Simulation summary

Crystal; Space group; System; Theory; Remark; Result
one N₂ molecule on free-standing single-layer graphene with one O-substituted nanopore (six C atoms of one ring removed, 6 edge C → O); -; -; r2SCAN+rVV10; -; ZPE corr. at the pass-through TS vs. free gas 0.042 eV
the reaction Ru(dmpd)2* → Ru(CH3C(CH2)CHC(CH2)CH2)(dmpd)* + H* on Ru(10-15); -; dmpd: 2,4-dimethylpentadienyl; optB88-vdW//rev-vdW-DF2; the same calculation in rev-vdW-DF2 missed its lab check; "activation barrier relative to the adsorbed reactant 0.71 eV; apparent activation energy relative to the gas-phase reactant -3.72 eV"
gas-phase dissociative electron attachment e⁻ + MoCpH(CO)3 → MoCp(CO)3 + H⁻; -; -; ωB97M-V//ωB97X-D3(BJ); not checked against measurements; thermochemical threshold E_th(0 K) 2.08 eV
bare (0001) surface of α-Al₂O₃; -; "band of the Al-N stretch of N bonded to Al and two C (mixed with the motion of the slab's own bonds; one mode per cell) at the reacting site after the step SiMe3(NMe2) → SiMe3* + NMe2*, 1.4 nm² cell"; r2SCAN+rVV10; "not checked against measurements; the product may have lower forms"; infrared band strength per cell for out-of-plane polarisation 9.9 km/mol
Zn and Hf co-doped wurtzite AlN (16.7% and 16.7% of cation sites, respectively); -; (0001) film at 0% biaxial strain, one quasi-random Al32Zn8Hf8N48 cell; r2SCAN+rVV10; -; "mean Z*_⊥(Al), perpendicular to c 2.63 e; mean Born dynamical charge of Al along [0001] or [001] (c axis) 2.76 e; mean Z*_⊥(Zn), perpendicular to c 1.83 e; mean Born dynamical charge of Zn along [0001] or [001] (c axis) 1.96 e; mean Z*_⊥(Hf), perpendicular to c 3.62 e; mean Born dynamical charge of Hf along [0001] or [001] (c axis) 4.10 e"
BF₂(ads) → BF(ads) + F(ads) on the Ir(111) surface; -; -; rev-vdW-DF2; this method missed its lab check; activation barrier relative to the adsorbed reactant 0.96 eV
reaction MoCp(CO)* → Mo(Cp)* + CO* on Mo(321); -; -; RPBE//rev-vdW-DF2; this method puts whole depositions too far uphill; reaction energy relative to isolated adsorbed species, without coadsorbate interactions 0.91 eV
4H-silicon carbide; -; v_C–v_C, 4H polytype, charge +1, spin 1/2, on the hexagonal site of C and the quasi-cubic site of C, about Cs symmetry, nucleus: C with 4 Si at 1.87 to 2.03 Å, 3.43 Å from the atom with the most spin, mean of 2 alike; DD-PBE0 on HSE06 geometries; -; "¹³C Fermi contact term a 32.6 MHz; dipolar part of the ¹³C hyperfine interaction, (A∥ − A_iso)/2 4.50 MHz; net spin within the atom's Voronoi cell 0.046 electrons"
bare AlN(10-10); -; band of the antisymmetric C-H stretch of CH3 bonded to N (4 modes per cell) at the reacting site after the step SiMe3(NMe2) → SiMe3* + NMe2*, 0.9 nm² cell; GGA-PBEsol; "not checked against measurements; the product may have lower forms"; infrared band strength per cell for out-of-plane polarisation 74 km/mol
gas-phase dissociative ionization e⁻ + SH(NEt2) → SH⁺ + NEt2 + 2 e⁻; -; -; r2SCAN-D4//ωB97X-D3(BJ); not checked against measurements; thermochemical threshold E_th(0 K) 12.61 eV
gaseous c-C4HF7; -; name: heptafluorocyclobutane; ωB97M-V//ωB97X-D3(BJ); not checked against measurements; "first adiabatic ionization energy (cation relaxes to a rearranged structure) 11.02 eV; adiabatic electron affinity (anion strongly elongated) 0.35 eV; vertical photodetachment energy of the anion (markedly stretched structure) 3.11 eV"
wurtzite gallium nitride; P6₃mc; point defect N_Ga, charge 0, C3v symmetry, local vibrational mode: the highest of 4 found about its light atoms; PBEsol at r2SCAN's lattice; "the structure may be metastable in r2SCAN; further local modes may be missing; may depend on the cell's size and k-points; may lie within the host's longitudinal optical band"; mode frequency (harmonic) 729 cm^-1
water-solvated [MoOF₄(H₂O)] complex; -; distorted octahedral, singlet; B3LYP-D4/C-PCM with no outer waters; -; highest harmonic frequency 3815 cm^-1
perovskite-type SrTiO₃ with 2 Y on the Ti sublattice and 1 vacancy on the O sublattice per 4 formula units; -; lowest arrangement found, stress-free, space group Pm, pseudocubic axes a ≤ b ≤ c; LDA; "the same calculation in r2SCAN+rVV10 missed its lab check; omits the quantum motion that keeps real SrTiO3 non-polar"; "a-axis soft-mode frequency 151 cm^-1; polar soft-mode frequency ω_SM along b 244 cm^-1; soft-mode frequency along the c axis 144 cm^-1; soft-mode fraction of the ionic dielectric tensor component ε_ion,aa 0.12; soft-mode fraction of the ionic dielectric constant along b 0.29; ratio of the soft-mode dielectric strength to the ionic permittivity along c 0.23"
amorphous In-Zn oxide (In:Zn = 1:3); -; "Zn atom (neighbours O at 1.95, 1.98, 2.01 and 2.34 Å; nearest metal Zn at 2.79 Å; 2.11 Å from the defect) at an O vacancy (charge +1; the missing O was bonded to 1 In and 3 Zn; nearest metals In at 1.9 Å, Zn at 2.0 Å, Zn at 2.1 Å, Zn at 2.3 Å and Zn at 3.4 Å)"; HSE06 on r2SCAN geometries; "not checked against measurements; a learned potential made the glass; it may ionize in a larger cell; the isotropic part lacks core polarization; this form is never the stable one in HSE06"; "A_iso(⁶⁷Zn) 41.7 MHz; ⁶⁷Zn hyperfine principal value (smallest in magnitude) 39.4 MHz; principal ⁶⁷Zn hyperfine coupling constant of intermediate magnitude 39.9 MHz; zinc-67 principal hyperfine parameter A of largest magnitude 45.7 MHz"
am-In₂O₃; -; "O atom (bonded to 4 In; 3.31 Å from the defect) at interstitial H (charge -1; as a hydroxyl; nearest metals In at 2.3 Å, In at 2.6 Å, In at 2.7 Å, In at 2.8 Å and In at 3.0 Å)"; HSE06 on r2SCAN geometries; "such values missed their lab check; a learned potential made the glass; it may ionize in a larger cell; metals trap two of the electrons, and in HSE06 such forms are almost never as stable as charge +1; includes a lasting rearrangement of the glass"; oxygen-17 quadrupolar coupling C_Q -1.35 MHz
Cp adsorbed on Al/Sc-terminated Al3Sc(111); -; -; rev-vdW-DF2; -; "shortest adsorbate-to-substrate C–Sc bond distance 2.53 Å; r(C–C) within the adsorbate 1.42 Å"
gaseous La(SH)⁻; -; anion of: (sulfanyl)lanthanum; ωB97M-V//ωB97X-D3(BJ); -; multiplicity of the electronic ground state 2
V_N–O_B pair in isolated 1L h-BN; -; -; HSE; "the same atoms are lower as another defect; a lower bound, as the guest's own compounds aren't counted; not checked against measurements"; "formation energy of the neutral defect under B-rich conditions, with μ_O referenced to O₂ gas 6.84 eV; formation energy of the neutral defect under N-rich conditions, with μ_O referenced to O₂ gas 6.84 eV"
2H-molybdenum disulfide; -; point defect Er_Mo; r2SCAN+rVV10 with HSE06 band edges; "the carriers may be the host's own; this method missed its lab check on levels"; "no-phonon line energy for electron trapping by the defect in charge state 0 1.31 eV; Franck–Condon shift for electron capture at charge 0 0.01 eV; emission FWHM at room temperature for electron capture in charge state 0 0.06 eV"
splitting of adsorbed CH₃N into adsorbed CH₂N and one hydrogen adatom on the silicon-terminated (10-11) plane of hexagonal MoSi₂; -; -; r2SCAN+rVV10//rev-vdW-DF2; not checked against measurements; reaction energy relative to isolated adsorbed species, without coadsorbate interactions 0.13 eV
dissociation of adsorbed Mo(CO)₃ into adsorbed Mo(CO)₂ and CO on the Si-terminated Mo₃Si(110) surface; -; -; r2SCAN+rVV10//rev-vdW-DF2; this method puts whole depositions too far uphill; reaction energy relative to isolated adsorbed species, without coadsorbate interactions 0.32 eV
H-adatom-decorated Zr_W in isolated 1L 2H-WSe₂; -; -; HSE; -; "ground-state charge for electron chemical potential at midgap -1 e; highest accessible stable charge state q 0.00 e; lowest stable charge state -1 e"
gaseous CoH(CO)3; -; name: tricarbonylhydridocobalt; r2SCAN-D4//ωB97X-D3(BJ); "not checked against measurements; the double hybrid and the other functionals disagree"; "ionisation energy (vertical) 7.98 eV; adiabatic ionisation energy 7.96 eV; electron affinity (adiabatic) 2.13 eV; first VDE of the corresponding monoanion 2.62 eV"
interstitial Sn atom in a-SiOₓ (x = 1.5); -; charge 0, mean over cells' lowest sites; PBEsol on r2SCAN geometries; "not checked against measurements; the glass is a bond-switching model; charge or spin leaves the guest in some cells"; "dissolution energy relative to bulk Sn 2.49 eV; E_sol (ref. free Sn atom) -1.07 eV"
bare Rh(111); -; "Co atom (in C10H10Co2O4; bonded to 4 C and H, and to 2 Rh of the surface) of reacted dicobalt hexacarbonyl tert-butylacetylene (split into C10H10Co2O4 (on Rh) and 2 × CO (on Rh)), coverage 1.01 per nm²"; RPBE ΔSCF on r2SCAN+rVV10 geometries; "its lab check passed, but had no case like this; its calibration, in a metal, may not carry over; other products may be lower; less sure for a transition metal in a compound"; Co 2p3/2 BE (vs. E_F, one-point calibration to experiment) 778.93 eV
the gas-phase dissociative ionization e⁻ + CrOCl → CrCl + O⁺ + 2 e⁻; -; -; PBE0-D3(BJ)//ωB97X-D3(BJ); not checked against measurements; thermochemical threshold E_th(0 K) 18.45 eV
amorphous InGaZnO4; -; 96 O atoms, defect-free, quenched sample 7; r²SCAN; "not checked against measurements; a learned potential made the glass"; "width (standard deviation) of the distribution of initial-state 1s shifts over oxygen atoms 0.39 eV; lowest initial-state O 1s BE shift relative to the site average -1.02 eV; maximum ΔE_B(O 1s) (initial-state, relative to the atoms' mean) 0.81 eV"
free-standing HfO₂ slab (parent phase: monoclinic P21/c, orientation: (001), cation layers: 6); -; with 1 × (O replaced by 2 Cl) on each face per 26 Å² cell; HSE06 on r2SCAN+rVV10 geometries; "not checked against measurements; the k-mesh can miss a band edge"; electron affinity (EA) based on the bulk conduction band edge, averaged over the top and bottom surfaces 3.46 eV
a-Al₂O₃/a-In₃GaZn₂O₈ interface with a nearby oxygen vacancy; -; 1.4 Å into the amorphous In3GaZn2O8 from interface 2, at a site bonded to 1 Ga + 2 In + 1 Zn; HSE; one site in one model; "net spin moment of the cell at charge +2 0.00 Bohr magnetons; shortest Ga–Zn separation across the vacancy, charge state +2 3.12 Å"
monoclinic HZO (HfZrO₄); Pc; v_O–C_O, polar orthorhombic phase, Hf and Zr in alternate (001) planes, charge +1, spin 1/2, on the O site with 2 Hf and 2 Zr at a mean 2.19 Å and the O site with 2 Hf and 2 Zr at a mean 2.19 Å, about C1 symmetry, nucleus: O with 2 Hf at 2.03 to 2.21 Å and 1 Zr at 2.11 Å, 2.53 Å from the atom with the most spin; HSE; this charge is never the stable one; "¹⁷O principal hyperfine coupling constant (smallest in magnitude) -26.2 MHz; ¹⁷O principal hyperfine coupling constant (middle by magnitude) -26.5 MHz; principal component of A(¹⁷O) with the largest absolute value -61.7 MHz; A_iso^core(¹⁷O) 9.41 MHz"
gas-phase reaction PtF5 → PtF4 + F; -; -; a collision-limit estimate on ωB97M-V//PBE0-D3(BJ) with Lindemann falloff; "not checked against measurements; unsure, as CCSD(T) disagrees; spin-orbit coupling is treated only roughly"; log10(k_max / s⁻¹) at 300 °C in 100 Pa N₂, with k_max an upper bound on the rate constant 2.4